Formula; Case; Functional; Remark; Isotropic component of the phosphorus-31 hyperfine tensor [MHz]; Dipolar ³¹P hyperfine coupling T (A∥ = A_iso + 2T) [MHz]
gallium phosphide (GaP); point defect Ga_P, charge 0, spin 1, about C3v symmetry, nucleus: P with 4 Ga at 2.36 Å, 7.72 Å from the atom with the most spin, mean of 6 alike; PBEsol on HSE06 geometries; "the ground state is unsure; the isotropic part lacks core polarization; in a test radical the isotropic part was over 25% off the all-electron value"; 8.61; 4.23
indium phosphide (InP); point defect Ga_P, charge -1, spin 1/2, about C1 symmetry, nucleus: P with 4 In at 2.56 to 2.57 Å, 4.24 Å from the atom with the most spin; PBEsol on HSE06 geometries; "the isotropic part lacks core polarization; in a test radical the isotropic part was over 25% off the all-electron value"; 56.5; 18.7